Calculated properties

Mo3WSe3Te5 (P3m1, trigonal), As_Te (site 1 of 5), 1 in 15 by rev-vdW-DF2 => substitution energy 0.7 eV
SnCuO2 (P4mm, tetragonal), free-standing 2D crystal, 3 layers by DFT (LDA) => density of states within about 0.2 eV of the Fermi level 0.341 states/eV per atom
MoWTaSi6 (100) (Fmm2, orthorhombic), 6.8 Å film by DFT (r2SCAN) => mean distance to the nearest neighbour 2.547 Å, distance between the film's outermost nuclei 4.681 Å, shortest distance between two atoms 2.487 Å
ZrN (P6_3/mmc, hexagonal) by DFT (LDA) (remark: doubtful) => mean Fermi velocity 4.802 10⁵ m/s